[r²SCAN+rVV10] clean (110) facet of Mo, inhibitor layer of iodoethane (bound by EtI → C2H5* + I*), A = 1.54 nm², θ = 0.7 molecules nm⁻²: average C-Mo bond length to the surface = 2.43 angstrom, mean Bader (QTAIM) charge of a molecule's largest adsorbed fragment = -0.53 e, change in the surface-normal dipole moment per cell compared with the uninhibited surface, positive if its positive end is on the vacuum side = 0.46 e Å